Calculated properties

CaSb₂F₁₂ in P-1 was studied in PET-MAD-S 1.6+D3(BJ) (machine-learned potential), where its lowest zone-centre optic mode frequency (negative when imaginary) equals 49.02 cm-1.